First-principles data

At the r²SCAN level, a (101)-cut slab of Al4Pt4Ba (around 8 Å in thickness, indices relative to the ordered structure's axes, outermost Al exchanged for Zn) shows a work function φ of 4.30 eV.

At the HSE12s level, S substituting for C in Ti3AlC (R-3m) (1 in 7) shows a density of electronic states g(E) within roughly 0.4 eV on either side of the Fermi level of 0.575 states/eV per atom.

At the HSE06 level, the (100) surface of Y5CS5 (C2/m) (5.7 Å film) (remark: doubtful: it includes the strain energy of another functional's geometry) shows a γ_surf of 1.41 J m-2.

According to PBEsol, Fe2CsS3 (C2/m) has an a-axis lattice constant of 11.33 Å, a unit cell dimension b of 9.425 Å and a lattice parameter c of 5.167 Å.

According to PBEsol, AgAuHf (P4/nmm) has an incompressibility of 142 GPa.

According to r2SCAN+D3(BJ), a neutral Cl interstitial in SrBiO2Cl (P21/m) (30-atom cell) has a net μ_spin per cell of 1 μ_B and a max. atomic spin moment m_s of 0.162 μ_B.

According to PBEsol+D3(BJ), the (100) facet of LiRbBr2 (P4/nmm) (t_film = 10.0 Å) has a CBM depth below vacuum of 2.07 eV.

At the HSE06 level, ZnAu3Y4 (P4/mmm) shows a density of electronic states g(E) within roughly 0.2 eV on either side of the Fermi level of 0.479 states/eV per atom.

At the HSE06 level, an antimony dopant on a copper site (SbCu) in stannite CdCu2SiTe4 (1/8 substitution) shows a calculated widest gap in the density of states around E_F of 0.835 eV and a calculated energy gap between occupied and unoccupied states of 0.835 eV.

At the TASK level, L12 Rh3V shows a density of electronic states g(E) within roughly 0.4 eV on either side of the Fermi level of 0.641 states/eV per atom.

At the r2SCAN+D3(BJ)-ATM level, a neutral oxygen vacancy defect (VO) in Sn2Ti6O (Fm-3m) (calculated in a cell of 36 atoms) shows a density of electronic states g(E) within roughly 0.4 eV on either side of the Fermi level of 1.047 states/eV per atom.

According to optPBE-vdW, a molybdenum dopant on a nickel site (MoNi) in nickel tantalate (P42/mnm) (1/4 substitution) (remark: doubtful: it includes the strain energy of another functional's geometry) has a ΔE_sub of -0.80 eV.

According to LDA, Bi2GaZr3Ta3 (P-62m) (remark: doubtful: the cell's symmetry or starting geometry may have kept it from a lower structure) has a cell volume per atom of 20.2 Å^3/atom.

According to PBEsol, a bismuth dopant on a calcium site (BiCa) in a sheet of MgCaSbI (1/8 substitution) has an a-axis lattice constant of 4.620 Å, a thickness between the outermost atoms of 10.87 Å, an average of the 6 shortest interatomic distances from the doping site of 3.242 Å and a relative variation of the area per atom of 1.246 %.

According to SevenNet-l3i5 (machine-learned potential), a neutral palladium vacancy defect (VPd) (site 1 of 4) in Pd9RhFe2 (P4/mmm) (48-atom cell, μ_i = μ_i(pure element)) has an energy of formation of 1.23 eV.

At the r2SCAN+D3(BJ) level, Mo2Nb2S7Se (P3m1) shows a density of electronic states g(E) within roughly 0.4 eV on either side of the Fermi level of 0.354 states/eV per atom.

At the PET-OMAD-S (machine-learned potential) level, the (010) surface of CdZnSeTe (Cc) (4.3 Å film) shows a γ_surf of 0.26 J m-2.

According to r²SCAN, neutral hydrogen at an interstitial site (H_{i}) in CaSr4S5 (I4/mmm) (calculated in a cell of 30 atoms) has a max. displacement of host atoms of 0.057 Å.

At the r²SCAN level, the (110) facet of Sn6GaBa2 (Fm-3m) (t_film = 7.2 Å) shows a γ_surf of 0.37 J m-2.

According to r2SCAN+D3(BJ), a neutral tellurium vacancy defect (VTe) (site 2 of 3) in TiHf2Te6 (P-3m1) (36-atom cell, μ_i = μ_i(pure element)) has an energy of formation of 2.62 eV.

According to LC-ωPBE, aluminum nitride (Fm-3m) has a calculated energy band gap of 11.65 eV. Measurements on AlN (phase not stated) find a band gap of 6.0 eV (gate dielectric).

According to PBEsol, the (110) surface of wolframite-type FeMoO4 (P2/c) (10.7 Å film) has a work function φ of 5.38 eV.

According to r2SCAN+D3(BJ), a neutral Hf-on-Ti antisite in HfWTi2O8 (C2) (36-atom cell) has a density of electronic states g(E) within roughly 0.4 eV on either side of the Fermi level of 0.299 states/eV per atom, a near-E_F spin polarization of 84.45 %, a net μ_spin per cell of 5.959 μ_B and a max. atomic spin moment m_s of 0.761 μ_B.

At the r²SCAN level, a neutral germanium vacancy defect (VGe) (site 1 of 3) in Ni12Pd2Ge7 (P-6) (calculated in a cell of 42 atoms) shows an average outward breathing displacement of the defect's nearest neighbours of -0.057 Å and a max. displacement of host atoms of 0.254 Å.

According to PBEsol, the (110) facet of AgYLaCa (P4mm) (t_film = 10.2 Å) has a work function φ of 3.00 eV.

According to PBEsol, AlBiO3 (Pnma) has a calculated energy band gap of 2.43 eV.

According to r2SCAN+SOC, La3AuAg3 (Imm2) has a calculated energy band gap of 0.00 eV.

According to PET-OMat-S (machine-learned potential), YZrCo2 (P4/mmm) has an incompressibility of 105 GPa.

At the PBEsol level, nickel pyrovanadate (C2/m) shows a formation enthalpy of -1.72 eV/atom.

According to LDA, the (010) facet of GaInB2As4 (P1) (t_film = 3.7 Å) has an ionization energy of 5.28 eV.

At the HSE06 level, Na3Ba3Sb2Bi (P-62m) shows an a-axis lattice constant of 8.566 Å, a lattice parameter c of 5.081 Å, a density ρ of 4.801 g/cm3, an average nearest-neighbour interatomic distance of 3.397 Å and an average distance d_avg from Ba to the 15 nearest atoms of 3.975 Å.

At the PBEsol level, the (110) facet of AlCoIrHf (F-43m) (t_film = 4.3 Å) shows a density of electronic states g(E) within roughly 0.2 eV on either side of the Fermi level of 0.560 states/eV per atom and a max. atomic spin moment m_s of 0.000 μ_B.